Computed values

| Crystal | Space group | Case | Method | Remark | Result |
|---|---|---|---|---|---|
| perovskite SrTiO3 with 3 Ba for Sr in 4 formula units | - | lowest arrangement found, (111) film at +2% biaxial strain, space group Pm | DD-PBE0 on r2SCAN+rVV10 geometries | not checked against measurements; for one orientation of the dopants | calculated electronic band gap 4.01 eV |
| O interstitial in an Pt(111)/amorphous HfO$_2$/Pt(111) stack | - | 2.9 Å inside the electrode from interface 1, 9.9×10¹³ per cm² | HSE06 | one site in one model; run without spin | Q$_{Bader}$(O) -0.82 e |
| Si$_2$Ta | P6$_2$22, #180 | Ni$_{Ta}$ defect | r2SCAN + defect scattering theory | not checked against measurements | average residual resistivity per at.% over crystal directions, dilute limit 85.1 μΩ cm per at.%; dρ_0,a/dc (c → 0) 101 μΩ cm per at.%; residual resistivity increase per at.% of defects along [001], dilute limit 52.4 μΩ cm per at.% |
| diamond cubic Si | - | Er$_{Si}$ defect, charge -1, Er relaxed off the site | HSE06 | from a small supercell, whose images affect the defect strongly | d(Er–Si) for the 3 closest Si neighboring Er or its starting site 2.76 angstrom; distance r(Er–Si) to the 4th nearest Si (counting atoms neighbouring Er or its site before relaxation) 2.86 angstrom |
| CH$_2$CH(CH$_2$)O* + O* → CH$_2$CH(CH)O* + OH* on Mo(321) | - | - | RPBE//rev-vdW-DF2 | - | activation energy relative to the separately adsorbed reactants 2.17 eV |
| fluorinated (10$\bar{1}$0)-oriented wurtzite ZnO, fluorine areal density 11.9×10¹⁴ cm⁻² | - | reaction ZnCl* + F* + SiCl4(g) → ZnCl2* + SiFCl3(g) at a top Zn atom (originally bonded to 4 F and 1 O), 1.34 nm² cell | r2SCAN+rVV10 | not checked against measurements; a state may be metastable; the surface is metastable, as it has a lower form | reaction energy of ligand uptake -0.98 eV |
| cubic GaSb | - | C$_{Sb}$ defect, charge -1, no free-carrier scattering | r2SCAN + T-matrix and Boltzmann transport | this method missed its lab check on dopants that give free carriers; the defect's scattering is probably a little low | κ$_{ph}$ (T = 300 K, n$_{def}$ = 1 × 10¹⁷ cm⁻³) 36.2 W m-1 K-1; lattice component of the thermal conductivity at room temperature with 1 × 10¹⁸ defects per cm³ 35.9 W m-1 K-1; κ$_{ph}$ (T = 300 K, n$_{def}$ = 1 × 10¹⁹ cm⁻³) 33.1 W m-1 K-1; κ$_L$ at room temperature with 1 × 10²⁰ defects/cm³ 21.6 W m-1 K-1; lattice part of the thermal conductivity at room temperature with 1 × 10²¹ defects per cm³ 8.49 W m-1 K-1 |
| Ga-doped 4H-SiC (P6₃mc, 3.0×10²¹ cm⁻³, 6.25% of Si sites substituted) | - | periodic array of neutral dopants, site beside 4 C (hexagonal), at the undoped r2SCAN lattice, site symmetry 3m, no spin-orbit coupling | r²SCAN | not checked against measurements; another form is close in energy, and other methods may prefer it; its carriers are neither clearly free nor bound | ΔE$_C$ on doping (host-core aligned) 0.208 eV; fraction of spectral weight preserved at the conduction band edge 96 %; projection of the CBM state onto Ga 2.6 % |